[rSCAN] PdS in P6_3/mmc: N(E) within ~0.4 eV of E_F = 0.557 states/eV per atom
[r2SCAN+SOC] La3Pd4 in R-3: N(E) within ~0.4 eV of E_F = 0.577 states/eV per atom
[PBEsol] Ag7Al in Pmmm, Zn on the Ag site (site 3 of 4), 1/28 substitution: N(E) within ~0.4 eV of E_F = 0.261 states/eV per atom
[PBEsol] RhCo3 in Pm-3m, Au on the Rh site, 1/8 substitution: N(E) within ~0.4 eV of E_F = 1.337 states/eV per atom, degree of spin polarisation around E_F = -37.77 %, max. atomic spin moment m_s = 1.735 μB
[r²SCAN] θ-Al2Cu in I4/mcm, Nb on the Cu site, with 6.25% niobium: N(E) within ~0.4 eV of E_F = 0.347 states/eV per atom
[optB88-vdW] Ir7Al in Fm-3m, neutral Ir-site vacancy (next to 12 Ir), calculated in a cell of 32 atoms: N(E) within ~0.4 eV of E_F = 0.784 states/eV per atom
[BEEF-vdW] TaMo3 in P4/nmm, W on the Ta site, 1/8 substitution: N(E) within ~0.4 eV of E_F = 0.513 states/eV per atom
[r2SCAN+rVV10] L12 NbRu3 in Pm-3m, Pd substituting for Nb, 1 in 8: N(E) within ~0.4 eV of E_F = 1.042 states/eV per atom
[r²SCAN] ZrTaC2 in P3m1, neutral Zr antisite on the Ta site (site 1 of 3), calculated in a cell of 36 atoms: N(E) within ~0.4 eV of E_F = 0.248 states/eV per atom
[PBEsol] Y3PtAl3Ge2 in P-62m, neutral O interstitial, 27-atom cell: N(E) within ~0.4 eV of E_F = 0.382 states/eV per atom
[PBEsol] Y4SiSe3 in I4/mmm, neutral Se-site vacancy (site 2 of 2), calculated in a cell of 32 atoms: N(E) within ~0.4 eV of E_F = 0.365 states/eV per atom
[PBEsol] In6GaSb7 in C2/m: N(E) within ~0.4 eV of E_F = 0.577 states/eV per atom
[r2SCAN-L] Ta4WRu3 in I4/mmm: N(E) within ~0.4 eV of E_F = 0.875 states/eV per atom
[PBEsol] ScRu2Ge2 in I4/mmm: N(E) within ~0.4 eV of E_F = 0.588 states/eV per atom, shear modulus (VRH average) = 44.14 GPa, Young's modulus (Voigt–Reuss–Hill average) = 121.0 GPa, C11 = 205.7 GPa, C12 = 120.5 GPa, C13 = 133.3 GPa
[rev-vdW-DF2] Ir in I4/mmm, substitutional As impurity, 1/36 substitution: N(E) within ~0.4 eV of E_F = 0.978 states/eV per atom
[PBEsol] AgCu8In3 in Cm, neutral Cu-site vacancy (site 2 of 4), calculated in a cell of 36 atoms: N(E) within ~0.4 eV of E_F = 0.381 states/eV per atom
[r2SCAN+rVV10+SOC] Sc3Zr3MnAs2 in P31m: N(E) within ~0.4 eV of E_F = 1.083 states/eV per atom
[HISS] Sc3AlO in Pm-3m: N(E) within ~0.4 eV of E_F = 0.578 states/eV per atom
[LDA] LiCuAg3Zn4 in Imm2: N(E) within ~0.4 eV of E_F = 0.270 states/eV per atom
[vdW-DF3-opt1] Pt5Se8Te2 in P3m1, neutral Pt vacancy (site 1 of 5), 45-atom cell: N(E) within ~0.4 eV of E_F = 0.353 states/eV per atom
[LDA] NbRu2Fe in Fm-3m, neutral Nb-on-Ru antisite, 32-atom cell: N(E) within ~0.4 eV of E_F = 0.924 states/eV per atom, degree of spin polarisation around E_F = -23.39 %, net spin magnetic moment per cell = 32.88 μB, max. atomic spin moment m_s = 2.988 μB
[r²SCAN] SnGe11 in Cm, In on the Sn site, 1/4 substitution: N(E) within ~0.4 eV of E_F = 0.097 states/eV per atom
[PBEsol] MoNi2Al in P4/mmm, Ti on the Mo site, 1/8 substitution: N(E) within ~0.4 eV of E_F = 0.771 states/eV per atom
[BEEF-vdW] CsCl-type TiRu: N(E) within ~0.4 eV of E_F = 0.317 states/eV per atom
[r2SCAN+rVV10] Ag4Cu5 in Cm: N(E) within ~0.4 eV of E_F = 0.283 states/eV per atom
[MS1] Ti8C5 in R-3m, S on the C site (site 3 of 3), 1/10 substitution (remark: doubtful: the average over energy may be far from the value at the Fermi level itself, and can even change the other way): N(E) within ~0.4 eV of E_F = 0.471 states/eV per atom
[optB88-vdW] InCr3VTe8 in R3m, neutral Te vacancy (next to 2 Cr, 1 In and 1 V), 26-atom cell: N(E) within ~0.4 eV of E_F = 0.433 states/eV per atom, degree of spin polarisation around E_F = 67.57 %, net spin magnetic moment per cell = 20.07 μB, max. atomic spin moment m_s = 3.201 μB
[HSE06] Ca2Pd2Cu in C2/m, Ni on the Pd site, 1/12 substitution: N(E) within ~0.4 eV of E_F = 0.283 states/eV per atom
[OFR2] Zr4Ag in I4/mmm, Cd on the Ag site, 1/5 substitution: N(E) within ~0.4 eV of E_F = 1.028 states/eV per atom
[HISS] Zr3Pd4P4 in Immm, neutral Pd antisite on the Zr site (14-fold site), calculated in a cell of 33 atoms: N(E) within ~0.4 eV of E_F = 0.264 states/eV per atom
[r²SCAN] CaIr4Zn8 in I4/mmm, Au on the Ir site, with 6.25% gold: N(E) within ~0.4 eV of E_F = 0.342 states/eV per atom
[r²SCAN] Ba5BiAs2 in I4/mcm (remark: doubtful: the average over energy may be far from the value at the Fermi level itself, and can even change the other way): N(E) within ~0.4 eV of E_F = 0.485 states/eV per atom